Computed values

- ScAuIn5 (space group P4/mmm): HSE06 enthalpy of formation -0.2 eV per atom
- monoclinic Hf3TaS6Se2 (space group C2/m, monoclinic): optB88-vdW enthalpy of formation -1.6 eV per atom
- trigonal Ti2GeSSe5 (space group P3m1, trigonal): r2SCAN+rVV10 enthalpy of formation -1.0 eV per atom
- TaVSi (space group Imma): HSE06 (remark: doubtful: it includes the strain energy of another functional's geometry) enthalpy of formation -0.6 eV per atom
- AlB2-type vanadium diboride (space group P6/mmm, hexagonal): RPA@r2SCAN enthalpy of formation -0.7 eV per atom; vs experiment: formation enthalpy -203.67 kJ/mol (298 K)
- Hf3As4 (space group I-43d): HSE06 enthalpy of formation -0.9 eV per atom
- rhombohedral Zn2Ga2O5 (space group R3m, rhombohedral): r²SCAN enthalpy of formation -1.8 eV per atom
- rhombohedral Pd3Se2 (space group R32, rhombohedral): r²SCAN enthalpy of formation -0.3 eV per atom
- tetragonal InGa4P3As2 (space group I-4m2, tetragonal): r2SCAN+SOC enthalpy of formation -0.5 eV per atom
- tetragonal Hf2WAu (space group P4/mmm, tetragonal): HSE06 enthalpy of formation -0.2 eV per atom
- tetragonal NbV5Sn2 (space group P-4m2, tetragonal): PET-OMat-S (machine-learned potential) enthalpy of formation -0.1 eV per atom
- trigonal Ti3S4Te2 (space group P3m1, trigonal): rVV10 enthalpy of formation -1.2 eV per atom